At the SCAN+rVV10 level, PdPtS4 (P2/m) shows an atomic volume of 18.4 Å³/atom.
According to HSE06, ordered Ga₀.₇₅Al₀.₂₅As₀.₅Sb₀.₅ (No. 35) has a calculated electronic band gap of 0.81 eV.
At the PBEsol level, YSc2In2N5 (Cm) (+4.5% biaxial strain in the (001) plane, other dimensions held) shows a minimum optical phonon frequency ω_min at the Γ point (imaginary modes negative) of 22.10 cm-1.
At the PBEsol level, Ge₃P₄ (No. 176) shows a calculated electronic band gap of 0.00 eV.